compound; symmetry; system; theory; formation energy [eV atom⁻¹]; measured
Rh2CdSi; P4/mmm; -; DFT-r2SCAN; -0.64; -
Bi4O11Ta2; P-1; -; DFT-r2SCAN; -2.10; -
AsSe2; C2; -; r2SCAN+D4; -0.10; -
Al2Hf5N3; R-3m; -; DFT-r2SCAN; -1.31; -
OSc2; I41/amd; -; DFT-r2SCAN; -2.14; -
B2 CoFe; -; -; DFT-r2SCAN; -0.22; -
barite-type barium selenate; -; -; DFT-r2SCAN; -1.88; formation enthalpy -1145 kJ/mol, or -1.978 eV/atom (orthorhombic)
C2CrTi; R-3m; no spin; DFT-r2SCAN; -0.36; -
OSb2SrTi2; P4/mmm; -; DFT-r2SCAN; -1.53; -
sphalerite zinc telluride; -; -; r2SCAN+rVV10; -0.53; formation enthalpy -119.2 kJ/mol (zincblende, 298 K)
Bi2CaLa2; Pnma; -; DFT-r2SCAN; -0.99; -
cubic double perovskite Ba2BiO6Y; -; -; DFT-r2SCAN; -2.67; -
OTi5; C2/c; -; DFT-r2SCAN; -1.02; -
zinc succinate (ZnH4C4O4); C2/c; -; r2SCAN+rVV10; -0.82; -
Al4Fe7Ga; Cm; -; DFT-r2SCAN; -0.16; -
N6YZr5; P-3m1; -; DFT-r2SCAN; -1.95; -